With r²SCAN, we obtain for A15 Ta3Au (space group Pm-3n) an imaginary dielectric function ε_2 (interband only) at 3 eV of 17 and an imaginary dielectric function ε_2 (interband only) at 5 eV of 8.9.